When one titanium atom incorporated on the nickel sublattice of NiSi at 0.3 Å below the Ni/Si-terminated (111) face (axes b < a < c, Ti relaxes off the site) is calculated with BEEF-vdW on rescaled rev-vdW-DF2 geometries (remark: the same calculation in rev-vdW-DF2 missed its lab check on pure metals), the energy to replace one nickel atom with titanium, using solid titanium and ferromagnetic solid nickel as reservoirs is 0.18 eV and the ΔE_seg (this site minus the equivalent site at 4.0 Å depth) is -0.87 eV.
When a C atom (bonded to O and Ru, and to 3 Mo of the surface; one of 3 alike) of intact adsorbed tricarbonyl(1,3-cyclohexadiene)ruthenium on bare Mo(110) (coverage 0.89 per nm²) is calculated with PBEsol ΔSCF on r2SCAN+rVV10 geometries (remark: not checked against measurements), the core-level C 1s binding-energy shift (relative to C bonded to O and Ru in gaseous Ru(chd)(CO)3, after adding the adsorbate-free surface's work function) is -3.28 eV.
We ran PBE0-D3(BJ)//ωB97X-D3(BJ) on the gas-phase dissociative electron attachment e⁻ + SnMe2I2 → SnMe2I⁻ + I (remark: not checked against measurements) and found that its thermochemical threshold at 0 K is 0.47 eV.
We ran rev-vdW-DF2 on the band of the O-H stretch of OH bonded to Si (2 modes per cell) at the reacting site before the step O-H* + SiMe3Cl → O-SiMe2Cl* + CH4 on SiO2 (amorphous, surface OH: 4.1 nm⁻²) (1.5 nm² cell) (remark: one small patch, and a learned potential made the glass) and found that its average length of the stretching bonds is 0.970 angstrom.
When the reaction Si-N + HF → Si-F + H-N of one molecule with one Si-N bond in silicon-rich hydrogenated amorphous silicon nitride (SiN:H) with 13% H (modelled as Si52N56H16) (lowest found in a search over such bonds) is calculated with PBE0-D3(BJ) on r2SCAN+rVV10 geometries (remark: barely checked against measurements; the glass is a bond-switching model; probably about 0.2 eV too low, to judge by coupled cluster on molecules; the molecule may have easier ways to react; the attacked bond doesn't fully break), the reaction barrier measured from the free molecule and the empty glass is -0.24 eV.
When an O atom (bonded to 2 In and 1 Zn; 3.60 Å from the defect) at an O vacancy holding one H (charge +1; as H on metal; the missing O was bonded to 3 In and 1 Ga; nearest metals Ga at 1.9 Å, In at 2.2 Å, In at 2.4 Å, In at 2.6 Å and Ga at 3.6 Å) in amorphous InGaZnO4 is calculated with r2SCAN (remark: such values missed their lab check; a learned potential made the glass), the C_Q(¹⁷O) is 3.78 MHz and the EFG asymmetry parameter η is 0.73.
When substitutional gallium on the germanium site in ordered Ge0.25Si0.75 [No. 115] (an ordered alloy, with the pure elements as reservoirs) is calculated with r2SCAN with HSE06 band edges (remark: not checked against measurements), the defect formation energy E^f for a mid-gap Fermi level is 0.44 eV and the lowest-formation-energy charge state at midgap is -1 e.
When substitutional boron on the sulfur site in 2H-molybdenum(IV) sulfide is calculated with HSE06, the highest thermodynamically stable charge state is 0.00 e and the minimum stable charge state is -1 e.
We ran LAK with a full core hole on r2SCAN geometries on an O atom (neighbours Ga at 1.84 Å (which has 4 O), Ga at 1.90 Å (5 O), Ga at 1.91 Å (5 O)) in amorphous Ga2O3 (defect-free, quenched sample 1, 1 eV broadening, energy scale calibrated to ZnO's measured peak) (remark: not checked against measurements; a learned potential made the glass) and found that its O K-edge XAS peak cross-section (1st of 4 peaks) is 1.15 Mb, its O K-edge absorption cross section at the 2nd of 4 peaks is 1.08 Mb, its absolute height of the 3rd of 4 oxygen K-edge absorption peaks is 0.64 Mb and its photoabsorption cross-section σ at O K-edge peak 4 of 4 is 0.37 Mb.
We ran PBE0-D3(BJ)/SMD//B3LYP-D4 on the Si–N bond-breaking reaction between OH⁻ and a cluster mimicking silicon nitride (SiF3-NHSi(OH)3) under aqueous conditions (3 further explicit waters, etchant at 1 mol/L, an alternative to the lowest path found, associative path) (remark: this method missed its lab check; ωB97M-V's Si-N barriers are far below those from measured etch rates) and found that its largest free energy barrier at 25 °C measured from the reactants or any preceding minimum is 57.5 kJ mol⁻¹.
We ran optB88-vdW//rev-vdW-DF2 on CH3C(CH2)NC(CH3)NC(CH3)CH3* ⟶ CH3C(CH2)NC(CH3)NC(CH2)CH3* + H* at the Ni-terminated (100) facet of δ-phase Ni2Si (lattice constants b < a < c) (remark: the same calculation in rev-vdW-DF2 missed its lab check) and found that its forward activation barrier from the adsorbed reactant is 0.51 eV and its Ea,app (from the gas-phase reactant) is -2.32 eV.
We ran HSE06 on r2SCAN+rVV10 geometries on layered hexagonal AlN (constrained planar) with 8.33% of the cations replaced by B in complete columns along the c axis (stress-free, Al44B4N48 cell) (remark: not checked against measurements) and found that its valence band offset relative to the wurtzite phase (anion-aligned) is 1.67 eV and its LUMO level relative to the wurtzite phase's LUMO, aligned at the anions is 0.02 eV.
When substitutional carbon complexed with a silicon vacancy in diamond cubic elemental silicon (charge -1, Cs symmetry, local vibrational mode: the highest of 2) is calculated with r2SCAN, the proportion of the vibrational mode's kinetic energy localised on the carbon of the defect is 0.81, the squared amplitude of the normalised mass-weighted eigenvector on a Si atom 1.86 Å from the defect C, larger of 2 such values is 0.09, the lesser of the fractional contributions to the mode kinetic energy from the 2 Si neighbours 1.86 Å away from the C of the defect is 0.09 and the angular deviation from ⟨110⟩ of the motion of the carbon atom in the defect is 0 degrees.
When vacancy-compensated Zn-doped wurtzite Al0.75Sc0.25N (Zn on 12.5% of cation sites, vacancies on 4.17% of N sites) (stress-free, one quasi-random Al30Sc12Zn6N46 cell, lowest unconstrained path found for polarization reversal in 48 formula units) is calculated with HSE06 on r2SCAN+rVV10 geometries (remark: not checked against measurements), the barrier height for polarization switching is 52.8 meV per formula unit.
We ran ωB97M-V/SMD//B3LYP-D4 on the aqueous cleavage of the Si-H bond of Si(OSiH3)(SiH3)2-H (a cluster model of silicon's native oxide) by water (3 further explicit waters, in pure water, associative path) (remark: this method missed its lab check; the change with temperature is unreliable) and found that its largest free energy barrier at 80 °C measured from the reactants or any preceding minimum is 103.2 kJ mol⁻¹, its log10 of the per-bond transition state theory rate in s⁻¹ at 80 °C in pure H2O is -2.4, its largest free energy barrier at 160 °C measured from the reactants or any preceding minimum is 117.3 kJ mol⁻¹ and its log10 of the per-bond transition state theory rate in s⁻¹ at 160 °C in pure H2O is -1.2.
We ran rev-vdW-DF2//r2SCAN+rVV10 on the reaction Ru(EtCp)2 → C14H17Ru* + H* (by C-H scission; Ru(EtCp)2 = bis(ethylcyclopentadienyl)ruthenium) at a full inhibitor layer of hexafluoroacetylacetone (enol) (bound by Hhfac → C5HO2F6* + ½ H2; 2.5 per nm²), less one molecule per cell, on bare (0001) face of ruthenium (1.57 nm² cell) (remark: not checked against measurements) and found that its transition-state energy referenced to the reactants at infinite separation is -0.93 eV, its activation barrier from the adsorbed state is 0.04 eV, its shift of the transition-state energy by the inhibitor, inhibited less uninhibited surface, each at its best site is 0.91 eV and its reaction energy before product desorption, relative to the separated reactants is -1.30 eV.